DFT results

Formula; Space group; Case; Functional; Calculated widest gap near the Fermi level [eV]; Calculated gap between filled and empty levels [eV]
MgZn4S5; R3m; P substituting for S (site 2 of 5), 6.67% P; PBEsol; 1.704; 0.000